Calculated properties

the aqueous reaction Si(OH)(CH3)2(OSi(OH)3) + H2O2 → Si(OH)(CH3)2(OOH) + Si(OH)4, undissociated molecules at 1 mol/L in pure water, no explicit solvent | ωB97M-V/C-PCM//B3LYP-D4 (remark: checked against only a few measurements) | G(products) − G(reactants) at 25 °C 19.4 kJ/mol
the aqueous reaction HF + Sn(OH)(OSnOH) → SnF(OH) + Sn(OH)2, undissociated molecules at 1 mol/L in pure water, no explicit solvent | r2SCAN-D4/SMD//B3LYP-D4 (remark: checked against only a few measurements; the continuum hydrates HF too weakly) | G(products) − G(reactants) at 25 °C -55.1 kJ/mol
reaction of HOCl with SiH(OH)(SiH$_{3}$)$_{2}$ in water to give HCl and Si(OH)$_{2}$(SiH$_{3}$)$_{2}$, pure water as a continuum only, non-dissociated solutes at 1 mol/L | LC-ωPBE-D3(BJ)/SMD//B3LYP-D4 (remark: checked against only a few measurements) | G(products) − G(reactants) at 25 °C -350.5 kJ/mol
the aqueous reaction HF + Ga(OH)2(NHGaCl2(H2O))(H2O) → Ga(OH)2(NH2)(H2O) + GaFCl2(H2O), undissociated molecules at 1 mol/L in pure water, no explicit solvent | ωB97M-V/SMD//B3LYP-D4 (remark: checked against only a few measurements; the continuum hydrates HF too weakly) | G(products) − G(reactants) at 25 °C -36.0 kJ/mol | electronic energy change of the reaction -17.2 kJ/mol
the aqueous reaction NH2OH + Ge(SiH3)4 → Ge(ONH2)(SiH3)3 + SiH4, undissociated molecules at 1 mol/L in pure water, no explicit solvent | ωB97M-V/C-PCM//B3LYP-D4 (remark: checked against only a few measurements) | G(products) − G(reactants) at 25 °C 20.8 kJ/mol
reaction of HF with Si(OH)$_{2}$(OSiH$_{3}$)(CH$_{2}$NH$_{2}$) in water to give SiF(OH)$_{2}$(CH$_{2}$NH$_{2}$) and SiH$_{3}$(OH), pure water as a continuum only, non-dissociated solutes at 1 mol/L | DLPNO-CCSD(T)/CBS//B3LYP-D4 plus ωB97M-V/SMD solvation (remark: checked against only a few measurements; the continuum hydrates HF too weakly) | G(products) − G(reactants) at 25 °C -29.2 kJ/mol
reaction H$_{2}$O$_{2}$ + W(O)$_{2}$(OH)(NHW(O)$_{2}$(OH)) → W(O)$_{2}$(OH)(NH$_{2}$) + W(O)$_{2}$(OH)(OOH) in aqueous solution, pure water as a continuum only, non-dissociated solutes at 1 mol/L | LC-ωPBE-D3(BJ)/SMD//B3LYP-D4 (remark: checked against only a few measurements) | G(products) − G(reactants) at 25 °C -29.9 kJ/mol
reaction of Si(CH$_{3}$)$_{2}$(NH$_{2}$)(NHSiH$_{3}$) with H$_{2}$O$_{2}$ in water to give Si(CH$_{3}$)$_{2}$(NH$_{2}$)(OOH) and SiH$_{3}$(NH$_{2}$), pure water as a continuum only, non-dissociated solutes at 1 mol/L | ωB97M-V/SMD//B3LYP-D4 (remark: checked against only a few measurements) | G(products) − G(reactants) at 25 °C -30.5 kJ/mol | electronic energy change of the reaction -28.7 kJ/mol
reaction of HOCl with SiH$_{2}$(OH)(AsH$_{2}$) in water to give HCl and SiH$_{2}$(OH)(OAsH$_{2}$), pure water as a continuum only, non-dissociated solutes at 1 mol/L | LC-ωPBE-D3(BJ)/SMD//B3LYP-D4 (remark: checked against only a few measurements) | G(products) − G(reactants) at 25 °C -298.7 kJ/mol